| Crystal | Symmetry | Case | Functional | Remark | Result |
|---|---|---|---|---|---|
| amorphous indium zinc oxide with an atomic In:Zn ratio of 1:5 | - | In atom (bonded to 5 O; 2.67 Å from the defect) at interstitial H (charge +1; as a hydroxyl; nearest metals Zn at 2.4 Å, Zn at 2.4 Å, Zn at 2.5 Å, Zn at 2.6 Å and Zn at 2.7 Å) | r²SCAN | such values missed their lab check, which had only other elements; a learned potential made the glass; includes a lasting rearrangement of the glass | ¹¹⁵In quadrupolar coupling constant C_Q 187 MHz; electric field gradient asymmetry parameter 0.05 |
| cyclo[CCH2CHCHCHCH2CH2CH](ads) → cyclo[CCHCH2CH2CHCHCHCH](ads) + H(ads) over Al/Cu-terminated θ-CuAl2(101) | - | - | harmonic transition-state theory on RPBE//rev-vdW-DF2 | - | log₁₀ of the forward rate constant k_f (s⁻¹) at 200 °C 2.2; log₁₀ of the forward rate constant k_f (s⁻¹) at 300 °C 4.1; log₁₀ of the forward rate constant k_f (s⁻¹) at 400 °C 5.4; lg(k_rev/s⁻¹) at 300 °C, site-normalised, unit coverages 5.3 |
| nitrogen substituting for oxygen near the interface of amorphous HfO2 on amorphous InGa3Zn2O8 | - | 1.9 Å into the amorphous HfO2 from interface 1, at a site bonded to 3 Hf + 1 Zn, Fermi level at the VBM of amorphous InGa3Zn2O8, against N2 molecules and O2 molecules | HSE06 | one site in one model; includes a wider rearrangement of the stack; not checked against measurements | formation energy of the defect with charge q = +2 -0.01 eV; formation energy of the defect with charge q = +1 2.16 eV |
| monoclinic HfO2 | P21/c | In-for-Hf substitution paired with a Zr-for-Hf substitution (In_Hf–Zr_Hf), charge -1, atom: O with 1 Zr at 2.01 Å, 1 Hf at 2.09 Å and 1 In at 2.12 Å, 2.0 Å from the defect | r2SCAN ΔSCF | such values missed their lab check | O 1s BE shift referenced to the same crystallographic site in the pristine host -0.49 eV; O 1s core-level shift with respect to the site-averaged pristine bulk value -0.74 eV; initial-state O 1s binding-energy shift with respect to the corresponding site in the pristine crystal -0.37 eV; final-state contribution to the O 1s core-level shift relative to the same site in the perfect crystal -0.12 eV |
| amorphous indium zinc oxide with an atomic In:Zn ratio of 5:1 | - | In atom (bonded to 5 O; 3.45 Å from the defect) at interstitial H (charge +1; as a hydroxyl; nearest metals In at 2.6 Å, In at 2.6 Å, In at 2.6 Å, In at 2.8 Å and In at 3.4 Å) | r²SCAN | not checked against measurements; a learned potential made the glass; without the cell's charged background, about 0.2 eV higher per unit of positive charge; with the core hole its sign may differ | initial-state In 1s core-level binding energy shift relative to the In average in the defect-free film -0.37 eV; In 1s BE shift (initial state only, same atom, defective minus pristine) 0.05 eV |
| excess carbon atom in a-W2C | - | in one cell, at the most stable site, with nearby atoms W 2.05, W 2.06, W 2.08, W 2.08, W 2.10 Å away | r²SCAN | a learned potential made the glass | atoms-in-molecules (AIM) net charge on the C atom -1.54 e; estimated partial volume per C atom 7.7 Å^3; largest displacement magnitude among host atoms (on W) 0.29 Å |
| bare wurtzite ZnO(10-10) | - | reaction SiH2Cl2 → SiH2Cl* + Cl* (dissociative adsorption), 1.34 nm² cell | HSE06-D3(BJ)//r2SCAN+rVV10 | - | computed HOMO–LUMO gap of the thin slab before reaction (including surface states) 2.51 eV; E_HOMO − E_vac of the slab before the reaction step -6.73 eV; slab LUMO energy relative to vacuum before the reaction step -4.22 eV |
| 4H-CSi | P63mc | Al-for-Si substitution paired with a B-for-C substitution (Al_Si–B_C), 4H polytype, charge -1, spin 1/2, on the hexagonal site of Si and the quasi-cubic site of C, about Cs symmetry, nucleus: Al with 3 C at 1.96 Å and 1 B at 2.12 Å, part of the defect, 2.12 Å from the atom with the most spin | DD-PBE0 on HSE06 geometries | the isotropic part lacks core polarization | isotropic hyperfine parameter a for ²⁷Al 65.4 MHz; ²⁷Al anisotropic hyperfine constant b (A∥ = a + 2b) 27.7 MHz |
| amorphous In-Ga-Zn oxide (In:Ga:Zn = 10:1:1) | - | In atom (bonded to 6 O; 3.75 Å from the defect) at an O vacancy (charge +2; the missing O was bonded to 3 In and 1 Zn; nearest metals In at 2.0 Å, Zn at 2.2 Å, In at 2.2 Å, In at 2.9 Å and Zn at 3.1 Å) | HSE06 on r2SCAN geometries | such values missed their lab check, which had only other elements; a learned potential made the glass; includes a lasting rearrangement of the glass | ¹¹⁵In quadrupolar coupling constant C_Q -447 MHz |
| periclase (MgO) | - | Li-for-Mg substitution paired with a N-for-O substitution (Li_Mg–N_O), charge +3, spin 1/2, about Cs symmetry, nucleus: Mg with 6 O at 2.03 to 2.42 Å, 3.23 Å from the atom with the most spin, mean of 2 alike | r2SCAN on HSE06 geometries | - | ²⁵Mg NQCC 8.10 MHz; local spin population from Voronoi analysis 0.001 electrons |
| NiSi | Pnma | Rh on Ni's site, rich limits set by the pure elements or spontaneous vacancies, ignoring other compounds | r²SCAN | not checked against measurements | dissolution energy of Rh from bulk Rh (Ni-rich) -0.68 eV; dissolution energy of Rh from bulk Rh (Si-rich) -1.63 eV |
| B3 AlAs | - | C-for-As substitution paired with a Te-for-As substitution (C_As–Te_As), charge 0, atom: Te with 4 Al at 2.67 to 2.77 Å, part of the defect | HSE06 ΔSCF on r2SCAN geometries | such values missed their lab check, which had only other elements; one k-point can split like atoms by about 0.3 eV | Te 3d binding energy minus that of tellurium substituting for arsenic in charge state +1 -0.38 eV |
| anatase (O2Ti) | - | N-for-O substitution (N_O), net spin 0 μB at charge +7 and 1 μB at charge +6 | DD-r2SCAN | it has rearranged away from the named sites; the same atoms are lower as another defect; one charge is never the lowest (negative U); an unsure charge correction; one vibration describes it poorly; the host also self-traps holes; such barriers missed their lab check, and real ones can be far lower | classical thermal barrier for hole capture from the 1D configuration-coordinate model, starting charge state +6 0.00 eV; activation barrier for capture of a hole at charge +6, Marcus model 0.00 eV |
| rutile O2Sn | - | Ru-for-Sn substitution (Ru_Sn), charge 0, spin 1, about D2h symmetry, nucleus: Sn with 6 O at 2.06 to 2.07 Å, 3.19 Å from the atom with the most spin, mean of 2 alike | DD-PBE0 on HSE06 geometries | the isotropic part lacks core polarization | isotropic ¹¹⁹Sn hyperfine coupling constant A_iso 62.8 MHz; anisotropic ¹¹⁹Sn hyperfine coupling constant b (A∥ = a + 2b) 0.97 MHz |
| ligand redistribution Al(CH3)2Cl(g) + BBr3(g) → Al(CH3)BrCl(g) + BBr2CH3(g) | - | - | transition-state theory with Eckart tunneling on ωB97M-V//ωB97X-D3(BJ) | not checked against measurements | log10 of the per-collision reaction probability at 100 °C in the high-pressure limit -7.8; log10 of the per-collision reaction probability at 200 °C in the high-pressure limit -7.5; log10 of the per-collision reaction probability at 300 °C in the high-pressure limit -7.2; log10 of the per-collision reaction probability at 400 °C in the high-pressure limit -7.0 |
| 4-layer stack of WSi2N4 in AbBcBbA BcCaCcB CaAbAaC BcCaCcB stacking | - | sites lettered from the bottom, anions in capitals | LDA | not checked against measurements | computed bandgap 1.77 eV |